Calculated properties

formula; symmetry; system; method; result
NiCl2 (nickelous chloride); -; ultrathin sheet, +1.2% biaxial strain in its plane; GGA-PBE; lowest optical phonon at the zone centre (negative if imaginary) 160.6 cm⁻¹
orthorhombic MnPtNi2; Pmm2, #25; -; SevenNet-0 (machine-learned potential); lowest optical phonon at the zone centre (negative if imaginary) 75.49 cm⁻¹
trigonal CdZnSeTe; P3m1, #156; -; GGA-PBE; lowest optical phonon at the zone centre (negative if imaginary) 35.36 cm⁻¹
monoclinic Mg6TeS2Se3; C2, #5; -; PET-OMAD-S (machine-learned potential); lowest optical phonon at the zone centre (negative if imaginary) 58.84 cm⁻¹
orthorhombic Ga2AlAs2Sb; Imm2, #44; -0.75% uniaxial strain along [100]; r²SCAN; lowest optical phonon at the zone centre (negative if imaginary) 62.38 cm⁻¹
hexagonal Sc2GaAlO6; P-6m2, #187; -; GGA-PBEsol; lowest optical phonon at the zone centre (negative if imaginary) 123.3 cm⁻¹
orthorhombic SnGeSi2O8; Immm, #71; at 3 GPa; GGA-PBEsol; "lowest optical phonon at the zone centre (negative if imaginary) 131.1 cm⁻¹; mean electronic relative permittivity 3.955; long-wavelength refractive index (mean over directions) 1.989"
cubic LiSb2; Pa-3, #205; -; PET-OMAD-S (machine-learned potential); lowest optical phonon at the zone centre (negative if imaginary) -61.40 cm⁻¹
6R-plumbous iodide; -; -; r2SCAN+rVV10; lowest optical phonon at the zone centre (negative if imaginary) 59.97 cm⁻¹
Ge4SSe3; Imma; -; DFT-LDA; lowest optical phonon at the zone centre (negative if imaginary) -108.5 cm⁻¹
Li2SbNbO6; R-3; +1.5% uniaxial strain along [0001], other dimensions held; GGA-PBE; lowest optical phonon at the zone centre (negative if imaginary) 152.7 cm⁻¹
hexagonal diamond elemental silicon; -; -; modified Tersoff (force field); lowest optical phonon at the zone centre (negative if imaginary) 184.1 cm⁻¹
trigonal ordered Sn0.25Si0.75; P3m1, #156; +1.2% uniaxial strain along [1-100]; GFN1-xTB (tight binding); lowest optical phonon at the zone centre (negative if imaginary) 54.05 cm⁻¹
hcp Ta; P63/mmc; -; MACE-MPA-0 (machine-learned potential); lowest optical phonon at the zone centre (negative if imaginary) -66.13 cm⁻¹
A15 V3Pb; -; -; GGA-PBEsol; lowest optical phonon at the zone centre (negative if imaginary) 66.33 cm⁻¹
2H-tungsten(IV) selenide; -; -; MACE-MPA-0+D3(BJ) (machine-learned potential); lowest optical phonon at the zone centre (negative if imaginary) 22.48 cm⁻¹
rhombohedral ordered Ga1.5Al0.5Se3; R3, #146; -; GGA-PBEsol; lowest optical phonon at the zone centre (negative if imaginary) 59.24 cm⁻¹
antifluorite dirubidium selenide; -; +1.6% biaxial strain in the (110) plane; GGA-PBE; "lowest optical phonon at the zone centre (negative if imaginary) 71.52 cm⁻¹; mean electronic relative permittivity 3.333; long-wavelength refractive index (mean over directions) 1.825"
wurtzite SiGe; P63mc; -4.5% uniaxial strain along [11-20], other dimensions held; PET-OMAD-S (machine-learned potential); lowest optical phonon at the zone centre (negative if imaginary) 62.84 cm⁻¹
ordered MoS0.5Se1.5; -; ultrathin sheet, +2% uniaxial strain along a shortest lattice vector; SevenNet-0 (machine-learned potential); lowest optical phonon at the zone centre (negative if imaginary) 77.44 cm⁻¹
alpha-trilithium nitride; -; +1% biaxial strain in the (0001) plane, other dimensions held; AM05; lowest optical phonon at the zone centre (negative if imaginary) -60.38 cm⁻¹
tetragonal ThOs2Si2; I4/mmm, #139; +3% uniaxial strain along [001]; r²SCAN; lowest optical phonon at the zone centre (negative if imaginary) 93.57 cm⁻¹
hcp Pd; P63/mmc; +2% biaxial strain in the (10-10) plane, other dimensions held; EAM (force field); lowest optical phonon at the zone centre (negative if imaginary) 62.22 cm⁻¹
rhombohedral ordered GeS0.5Se0.5; R-3m, #166; -; DFT-LDA; lowest optical phonon at the zone centre (negative if imaginary) -68.85 cm⁻¹